DFT results

LaHgAsO (space group P4/nmm) / DD-RSH-CAM / computed energy band gap: 0.98 eV